## Nb2VCr (P4/mmm, tetragonal)
DFT (PBEsol) results
bulk modulus: 202 GPa

## Ni2Cu3Au3 (P2/m, monoclinic)
EAM (force field) results
bulk modulus: 124 GPa

## KRhS2 (R3m, rhombohedral)
PET-OMAD-S (machine-learned potential) results
bulk modulus: 70 GPa

## Mg2CdZnSe4 (Cm, monoclinic)
PET-MAD-S 1.6 (machine-learned potential) results
bulk modulus: 51 GPa

## SrPt4Sn (F-43m, cubic)
PET-OMAD-S (machine-learned potential) results
bulk modulus: 145 GPa

## Ta5Cr4Mo (P4/mmm)
r2SCAN meta-GGA results
bulk modulus: 231 GPa

## YSc4Ir5 (P4/mmm, tetragonal)
PET-OMat-S (machine-learned potential) results
bulk modulus: 153 GPa

## Ag4SnBi (F-43m, cubic)
DFT-LDA results
bulk modulus: 96 GPa

## Ni3Fe (Pmmm, orthorhombic)
PET-OMat-S (machine-learned potential) results
bulk modulus: 179 GPa

## UIr3 (Pm-3m)
DFT-LDA results
bulk modulus: 314 GPa

## Mg4PdHg2 (R-3m)
HISS results
bulk modulus: 56 GPa

## Sr4Au3Sb (I4/mmm)
r2SCAN meta-GGA results
bulk modulus: 42 GPa

## Sr4Cd3Ga (Pmm2)
r2SCAN meta-GGA results
bulk modulus: 27 GPa

## La3Ni2N3P2 (I4/mmm, tetragonal)
DFT (PBEsol) results
bulk modulus: 157 GPa

## SrCoCuZn (R3m, rhombohedral)
PET-OMat-S (machine-learned potential) results
remark: doubtful: the cell is unstable against strain in DFT
bulk modulus: 55 GPa

## Mo2NiCo (P4/mmm, tetragonal), on the lattice of Mo2RhCo
MACE-MPA-0 (machine-learned potential) results
bulk modulus: 170 GPa